Calculations on GaP (F-43m) with C on 6.25% of the P sites (1.5×10²¹ cm⁻³) (periodic array of neutral dopants, at the undoped r2SCAN lattice, no spin-orbit coupling) with TASK on r²SCAN geometries (remark: not checked against measurements) yield a zone-folding-corrected Fermi velocity ratio vF(doped)/vF(undoped band) of 0.97, a Bloch character of the unfolded band at the Fermi energy of 98 %, a site-projected band weight on C (Fermi surface) of 4.0 % and a host band weight on the substitution site before doping (at the Fermi surface) of 4.6 %.
With PBEsol on r²SCAN geometries, we obtain for the recoil ejection of Mo from the surface of initially adsorbate-free Mo(110) slab with Cl added at an areal density of 4.8 nm⁻² (Mo launched straight out along the surface normal, 10×Mo-Mo + 2×Mo-Cl bonds, 1.82 Å under the highest atom, A = 0.84 nm², T = 0 K) (remark: the same calculation in r2SCAN missed its lab check on differences between elements' cohesive energies) an energy required to fully detach neutral Mo without re-optimisation of any atomic positions of 8.68 eV.
Calculations on SiBr3I adsorbed on the Si-terminated Mo5Si3(110) surface with detailed balance with unit sticking on optB88-vdW//rev-vdW-DF2 (remark: the same calculation in rev-vdW-DF2 missed its lab check on binding energies) yield a log10(k_des/s⁻¹) at 200 °C of 8.7, a log10(k_des/s⁻¹) at 300 °C of 10.0 and a log10(k_des/s⁻¹) at 400 °C of 11.0.
With ωB97M-V/SMD//B3LYP-D4, we obtain for the intermediate of water-mediated In-P bond cleavage in In(OH)2(H2O)-PH2 (InP cluster model) in aqueous solution (no further explicit waters, etchant at 1 mol/L, hydrolysis; at this point: with the bond whole and no new group other than water on the metal) a Wiberg bond index of the In–P bond to the leaving group of 0.44, an intrinsic atomic orbital (IAO) charge on the In center of 1.48 e and an IAO partial charge of the leaving phosphorus atom of 0.20 e.
Calculations on interstitial H near the interface of SiO2 on the polar faces of 4H-SiC (model 3) (1.2 Å into the amorphous SiO2 from interface 1, the Si face, (0001), of 4H-SiC against SiO2, bonded to 1 C at charge +1, bonded to 1 Si at charge -1) with HSE06 (remark: one site in one model) yield a total spin moment in charge state 0 of 1 μ_B, a closest-neighbor bond length of the H atom, to C, charge state 0 of 1.091 angstrom, an intrinsic atomic orbital (IAO) partial charge of H in charge state 0 of 0.19 e and a Hirshfeld spin moment of the Si atom carrying the most spin, charge state 0 of 0.55 μ_B.
Calculations on C2* → 2 C* on the Si/Ti-terminated Ti5Si3(0001) surface with RPBE//rev-vdW-DF2 (remark: not checked against measurements; the program warned about an electronic state; an adsorbed atom has sunk below the surface) yield a surface reaction energy ΔE, each adsorbate in its own cell of -3.43 eV.
With r²SCAN+rVV10, we obtain for Pt(MeCp)Me3 adsorbed on Si(111), with one Cl on each top Si atom (intact molecule, surface coverage 0.87 nm^-2) (remark: not checked against measurements) an electronic adsorption energy ΔE_ads, exothermic negative of -0.48 eV.
Calculations on a Zn atom (with a share of the trapped electrons; neighbours O at 1.94, 1.96 and 2.13 Å; nearest metal Zn at 2.53 Å; 1.61 Å from the defect) at an O vacancy (charge 0; the missing O was bonded to 1 In and 2 Zn; nearest metals Zn at 1.6 Å, Zn at 1.7 Å, In at 1.8 Å, Zn at 2.8 Å and In at 3.0 Å) in a-InGaZnO (In:Ga:Zn = 1:1:4) with r²SCAN ΔSCF (remark: not checked against measurements; a learned potential made the glass) yield a zinc 2p core-level binding energy minus its mean value in the film without defects of 0.19 eV.
Calculations on an additional H atom in a-Cu60Zr40 (single model, transition state limiting the easiest long-range path, neighbours Cu (1.70 Å), Zr (2.01 Å), Zr (2.06 Å), ZPE not included) with PBEsol on rescaled r²SCAN geometries (remark: the same calculation in r2SCAN missed its lab check on diffusion barriers; for H in metallic glasses such barriers are mostly above the measured ones; a learned potential made the glass) yield a per-atom permeation barrier relative to gaseous H2 of -0.24 eV and a diffusion activation energy of 0.70 eV.
Calculations on wurtzite ZnS with Cd on 25% of the cation sites (stress-free, one quasi-random Zn36Cd12S48 cell, uniform polarization reversal through the layered hexagonal structure) with r2SCAN (remark: not checked against measurements) yield a ΔEsw (switching barrier) of 305.3 meV per formula unit, an energy difference between the reversed and initial states at fixed dopant positions of 0.3 meV per formula unit and a spontaneous polarization Ps (half the switched charge along c) of 60.4 μC cm⁻².
With r²SCAN-D4/SMD//B3LYP-D4 with no outer waters and a literature proton hydration energy, we obtain for the aqueous equilibrium [Y(C3H3O4)(H2O)7]²⁺ ⇌ [Y(C3H2O4)(H2O)5]⁺ + 2 H2O + H⁺ (ligand, in any protonation state: malonate) (remark: the same calculation in ωB97M-V/SMD missed its lab check; the method's mean absolute error on like measurements is 4.0 log units) an ionisation constant pKa at 25 °C of 1.1.
With LC-ωPBE-D3(BJ)/SMD//B3LYP-D4, we obtain for the reaction Si(SiH3)(OH)2-SiH3 + HF (Si-Si cleavage, aqueous, Si cluster model) (+1 explicit H2O, [etchant] = 1 M, associative route) (remark: this method missed its lab check; the change with temperature is unreliable) a log10 of the per-bond transition state theory rate in s⁻¹ at 80 °C in 1 M etchant of -4.3.